r²SCAN run on Ti6ON2 (Pnnm), (103) surface finished: work function φ = 3.08 eV
r²SCAN run on Zr4BN3 (Cmcm), (111) surface plane finished: work function φ = 2.67 eV
r²SCAN run on LaPd2Au (P4/mmm), (201) surface plane finished: work function φ = 3.47 eV
r²SCAN run on Y3Au4Al7 (C2/m), (20-3) surface finished: work function φ = 3.70 eV
r²SCAN run on Nb7Co6 mu phase, (10-14) surface plane finished: work function φ = 4.07 eV
r2SCAN+rVV10 run on Ag3Sn3Se8 (R-3m), (0001) surface finished: work function φ = 5.22 eV
r2SCAN+rVV10 run on half-Heusler YbPtSb, (100) surface plane finished: work function φ = 4.21 eV
r²SCAN run on Hf3CuO (Cmcm), (023) surface plane finished: work function φ = 3.91 eV